DFT results

- cubic ordered In₀.₇₅Al₀.₂₅As (space group P-43m, #215), interstitial titanium atom (Tiᵢ), chemically ordered alloy: DD-RSH-CAM distance from the Ti atom to its nearest neighbour, As (charge +2) 2.59 Å, distance from the Ti atom to its nearest neighbour, Al (charge +1) 2.71 Å
- gas-phase reaction SiH3(OEt) → SiH3(OH) + C2H4: ωB97M(2)//PBE0-D3(BJ) (remark: not checked against measurements) activation enthalpy at 298 K (one step) 264.3 kJ/mol
- half-Heusler SnAuMg, at the r2SCAN equilibrium geometry: LAK mean Fermi velocity 11.5 ×10⁵ m/s
- amorphous Ta₂O₅ with 4.7×10¹⁴ OH/cm², reaction C6H6N* + H2 → aniline + H* at a full inhibitor layer of aniline (bound by aniline + OH* → C6H6N* + H2O; 3.9 per nm²), 1.27 nm² surface unit cell: r²SCAN+rVV10 (remark: this method missed its lab check on layers' densities and losses; one patch of a glass that a learned potential made; the slab has a lower form) activation barrier (from the adsorbed state) 1.24 eV, transition-state energy (relative to the separated reactants) 1.16 eV, reaction energy (from the separated reactants to the adsorbed products) 0.77 eV, reaction energy (from the separated reactants to the separated products) 1.53 eV, desorption energy of the gaseous product 0.77 eV
- In/1H-WSe₂ monolayer with one upper-face Se monovacancy (one In atom, no substrate): RPBE on r²SCAN+rVV10 geometries (remark: the same calculation in r2SCAN+rVV10 missed its lab check) binding energy (at its deepest site, against the free atom, positive if bound) 1.44 eV, energy relative to the free atom (at the transition state for passing through) 4.72 eV, energy relative to an adatom on the pristine sheet (at its deepest site) -1.34 eV, energy relative to an adatom on the pristine sheet (at the transition state for passing through) 4.82 eV
- L21 AlNbRu₂, at the r2SCAN equilibrium geometry: LAK (remark: its Fermi surface is small, so slight doping could change this greatly; it has a gap, or nearly one, in some functional, so may be no metal) mean Fermi velocity 3.23 ×10⁵ m/s
- InGaZnO₄ (amorphous, quench rate = 3 K/ps), In atom (neighbours O at 2.05, 2.09, 2.12, 2.21, 2.40 and 2.42 Å; nearest metal Zn at 3.12 Å; 3.22 Å from the defect) at interstitial H (charge 0; as H on metal; nearest metals Zn at 1.8 Å, Ga at 2.2 Å, Zn at 2.4 Å, Zn at 2.6 Å and Ga at 2.7 Å): HSE06 on r²SCAN geometries (remark: a learned potential made the glass; this method's Ga and In couplings were 30 to 70% too small in two measured radicals; the isotropic part lacks core polarization; this form is never the stable one in HSE06) isotropic ¹¹⁵In hyperfine coupling -26.0 MHz, principal ¹¹⁵In hyperfine value (smallest in size) -25.2 MHz, principal ¹¹⁵In hyperfine value (middle in size) -25.6 MHz, principal ¹¹⁵In hyperfine value (largest in size) -27.3 MHz
- reaction dmap* → CH3N(CH3)CH2C(CH3)O* + H* on Al-terminated θ-CuAl2(001), dmap: 1-dimethylamino-2-propoxide: harmonic transition-state theory on RPBE//rev-vdW-DF2 (remark: the saddle has no imaginary mode on a rigid slab) log10 of the forward rate constant in s⁻¹ (200 °C) -4.0, log10 of the forward rate constant in s⁻¹ (300 °C) -1.0, log10 of the forward rate constant in s⁻¹ (400 °C) 1.1, log10 of the backward rate constant in s⁻¹ (300 °C, per site at unit coverages) 1.7
- O-covered TiN(111) (1 ML O in the sites the next N layer would occupy), 1/3 of the O carrying H, reaction O-H* + Hf(NMe2)4 → O-Hf(NMe2)3* + HNMe2 (Hf(NMe2)4 = tetrakis(dimethylamido)hafnium) at a full inhibitor layer of trimethoxy(propyl)silane (bound by Si(nPr)(OMe)3 + H* → SiC5H13O2* + CH4O; 1.8 per nm²), less one molecule per cell,, A = 1.62 nm², P = 10 Pa: transition-state theory on r²SCAN+rVV10 (remark: not checked against measurements; an upper limit; with estimated vibrations) log10 of the reaction probability per collision (250 °C) 0.0
- Ir(cyclo[CCH2CH2CHCHCH2CH2CH])Cp adsorbed on Ir(211): r²SCAN+rVV10//rev-vdW-DF2 (remark: the same calculation in rev-vdW-DF2 missed its lab check) formation energy (against Ir(s), CH4(g) and H2(g)) 10.78 eV
- gas-phase reaction PhMe → cyclo[CCHCHCHCHCH] + CH3: ωB97M(2)//PBE0-D3(BJ) (remark: not checked against measurements) reaction enthalpy at 298 K 439.6 kJ/mol
- atomic iodine overlayer on the cobalt (0001) surface, 0.85 nm² surface supercell: optB88-vdW//rev-vdW-DF2 (remark: not checked against measurements) mean formation energy per adsorbate (8.2 per nm², against I2(g)) -1.57 eV
- wurtzite ZnO with Li on 16.7% of the cation sites and Al on 16.7% of the cation sites, stress-free, one quasi-random Zn32Li8Al8O48 cell: r²SCAN+rVV10 (remark: not checked against measurements) electromechanical coupling kt² 10.6 %
- gas-phase dissociative electron attachment e⁻ + AlCl2(NMe2) → AlCl(NMe2) + Cl⁻: r²SCAN-D4//ωB97X-D3(BJ) (remark: not checked against measurements) thermochemical threshold energy at 0 K 1.43 eV
- oxygen interstitial (O_i) in amorphous In-Zn oxide with In:Zn = 1:5, at a site where it rests at charge 0 as a peroxide ion, with O bonded to In at 2.16 Å, In at 2.21 Å, and O bonded to Zn at 1.97 Å, Zn at 2.00 Å, Fermi level at the conduction band minimum, against ½O2: HISS (remark: a learned potential made the glass; not checked against measurements, and a related check on crystals missed; one site in one model) formation energy (charge 0) 0.48 eV, formation energy (charge -2) -1.92 eV
- an isolated pair of neutral Cr and Lu atoms, lowest electronic state found, head-on collision, by centre-of-mass energy: scalar-relativistic Hartree-Fock (remark: not checked against measurements) distance of closest approach (at 1000 eV) 0.621 Å, distance of closest approach (at 3000 eV) 0.4475 Å
- gas-phase dissociative ionization e⁻ + InHEt2 → InHEt + C2H5⁺ + 2 e⁻: PBE0-D3(BJ)//ωB97X-D3(BJ) (remark: not checked against measurements) thermochemical threshold energy at 0 K 10.49 eV
- Cl in place of one Si atom 0.6 Å below the Si-terminated hexagonal MoSi2(10-11) surface, Cl moves off-site on relaxation: rev-vdW-DF2 height of Cl above the clean surface's top atoms 0.25 Å, displacement of Cl from the lattice site 1.42 Å, distance from Cl to the nearest Mo 2.46 Å, Bader charge of Cl -0.57 e, largest displacement of a host atom 1.04 Å
- Ba-substituted perovskite SrTiO₃ (3 Ba on Sr sites per 4 formula units), lowest arrangement found, (001) film clamped to the lattice of SrMoO3, space group Pm: r²SCAN+rVV10 (remark: not checked against measurements; for one orientation of the dopants) strain energy relative to the stress-free cell 0.9 meV per formula unit, mean in-plane stress (positive if tensile) -0.6 GPa, imposed biaxial strain (positive if tensile) -0.43 %
- solid W(C5H12N2S)(CO)5 (C5H12N2S has SMILES CN(C)C(=S)N(C)C), crystal of discrete molecules packed in P21/c, 4 f.u. in the primitive cell: rev-vdW-DF2 (remark: this method missed its lab check on differences between like compounds) change in zero-point energy on sublimation -5.3 kJ/mol
- non-crystalline In₂O₃, O atom (bonded to 3 In; 3.83 Å from the defect) at interstitial H (charge -1; as a hydroxyl; nearest metals In at 2.6 Å, In at 2.7 Å, In at 2.8 Å, In at 2.9 Å and In at 2.9 Å): LAK on r²SCAN geometries (remark: such values missed their lab check; a learned potential made the glass; it may ionize in a larger cell; metals trap two of the electrons, and in HSE06 such forms are almost never as stable as charge +1; includes a lasting rearrangement of the glass) quadrupole coupling C_Q of ¹⁷O 4.59 MHz
- a-InGaZnO (In:Ga:Zn = 10:1:1), In atom (bonded to 6 O; 3.68 Å from the defect) at interstitial H (charge -1; as a hydroxyl; nearest metals In at 2.6 Å, In at 2.6 Å, In at 2.8 Å, In at 2.9 Å and In at 3.0 Å): LAK on r²SCAN geometries (remark: such values missed their lab check, which had only other elements; a learned potential made the glass; it may ionize in a larger cell; metals trap two of the electrons, and in HSE06 such forms are almost never as stable as charge +1; includes a lasting rearrangement of the glass) quadrupole coupling C_Q of ¹¹⁵In 162 MHz
- a-InGaZnO (In:Ga:Zn = 2:2:1), O atom (bonded to 1 In and 2 Ga at 1.81 to 2.09 Å), pristine structure from quench run 5: r2SCAN (remark: such values missed their lab check; a learned potential made the glass) quadrupole coupling C_Q of ¹⁷O 3.72 MHz, field-gradient asymmetry η 0.81
- hexagonal lanthanum oxide, lanthanum-site germanium (Ge_{La}): r2SCAN Bader charge of the Ge atom (defect charge +1) 2.40 e, Bader charge of the Ge atom (defect charge -1) 1.26 e